PBE run on W7Re in P-4m2 finished: calculated VBM–CBM gap = 0.00 eV
HSE06@PBE run on In2SeS in P-3m1 finished: calculated VBM–CBM gap = 1.22 eV
GW (G0W0 from PBE) run on WS2 in P6_3/mmc, -1.5% isotropic strain within the (0001) plane finished: calculated VBM–CBM gap = 1.38 eV [experimental value: unstrained WS2 (2H, P63/mmc): band gap 1.35 eV (bulk)]
r2SCAN run on FeGa3 in P4_2/mnm finished: calculated VBM–CBM gap = 0.60 eV
GFN1-xTB (tight binding) run on SiGe7 in P-43m, -1.6% isotropic strain within the (111) plane (remark: doubtful: the gap is so narrow that the bands may be crossed or inverted) finished: calculated VBM–CBM gap = 0.12 eV
WC run on In8N5P3 in P3m1, -3% isotropic strain within the (0001) plane finished: calculated VBM–CBM gap = 0.00 eV
PBEsol run on In2AlN3 in P-3m1, at 8 GPa finished: calculated VBM–CBM gap = 1.21 eV
optB88-vdW run on KInPI in R3m finished: calculated VBM–CBM gap = 1.12 eV
HSE06@PBE run on Ba2ZnSb2 in Ibam, +1% isotropic strain within the (001) plane finished: calculated VBM–CBM gap = 0.81 eV
GW (G0W0 from PBEsol) run on SiC in P3m1, +1.2% isotropic strain within the (10-10) plane finished: calculated VBM–CBM gap = 2.42 eV [experimental value: unstrained SiC (6H, P63mc): band gap 3.0 eV (298 K)]
HSE06@PBE run on InGa2P3 in Imm2 finished: calculated VBM–CBM gap = 2.08 eV
LDA run on Pt4GeV in P-6m2, -1.2% isotropic strain within the (0001) plane finished: calculated VBM–CBM gap = 0.00 eV
GW (G0W0 from PBE) run on HfSn3O8 in Cmmm finished: calculated VBM–CBM gap = 1.98 eV
r2SCAN run on KRbAl2Ge2O8 in P3, +1% isotropic strain within the (0001) plane finished: calculated VBM–CBM gap = 4.40 eV
r2SCAN run on CsCl-type CoGa, -4.5% isotropic strain within the (001) plane finished: calculated VBM–CBM gap = 0.00 eV
HSE06 run on TaNbV2O10 in Amm2 finished: calculated VBM–CBM gap = 2.82 eV
GW (G0W0 from PBE) run on HfSSe in P3m1, +1% isotropic strain within the (0001) plane finished: calculated VBM–CBM gap = 1.47 eV
PBEsol run on SnGeO4 in P2/c, -2.4% isotropic strain within the (100) plane finished: calculated VBM–CBM gap = 1.81 eV
HSE06@PBE run on SnGe3Se4 in Pm finished: calculated VBM–CBM gap = 1.07 eV
r²SCAN+D3(BJ) run on HfTi4N5 in R-3m, uniaxial strain ∥ [11-20]: +1.5%, transverse dimensions constant finished: calculated VBM–CBM gap = 0.00 eV
PBEsol run on CrCuTe2 in P4/mmm finished: calculated VBM–CBM gap = 0.00 eV
HSE06@PBE run on InNbC2 in P6_3mc, +2.4% biaxial strain parallel to (11-20), zero out-of-plane strain finished: calculated VBM–CBM gap = 1.26 eV
optB88-vdW run on InBGaAl2As5 in R3m finished: calculated VBM–CBM gap = 0.00 eV
HSE06@PBE run on ZnSn3O4 in P4mm, on the lattice of CdSn3O4 finished: calculated VBM–CBM gap = 1.73 eV
PBEsol run on Ag2Cu3NiSn2 in Amm2, -2% isotropic strain within the (001) plane finished: calculated VBM–CBM gap = 0.00 eV
PBE run on NaAgH2S2 in Pccm finished: calculated VBM–CBM gap = 1.85 eV
LDA run on Sc2InAlN4 in Pmmm, at 10 GPa finished: calculated VBM–CBM gap = 0.70 eV
GW (G0W0 from PBE) run on wurtzite ZnS in P63mc finished: calculated VBM–CBM gap = 3.38 eV [experimental value: band gap 3.91 eV (2H, 2 K, gap at Gamma)]
LDA run on In4GaAlN6 in Cm finished: calculated VBM–CBM gap = 0.47 eV
LDA run on Zn2SSe in P63mc finished: calculated VBM–CBM gap = 1.31 eV
PBE run on HfTiRu2O8 in P2/m, uniaxially strained by +2.4% along [100] finished: calculated VBM–CBM gap = 0.00 eV
HSE06@PBE run on Hf2GeSiO8 in Pm, sheared by +1.5% between the [001] and [010] axes finished: calculated VBM–CBM gap = 4.47 eV